First-principles data

crystal & space group & theory & mean separation ⟨d⟩ between tin and its 5 closest neighbors [angstrom] \\
\hline
PbPd7Sn7 & No. 6 & r²SCAN & 2.772 \\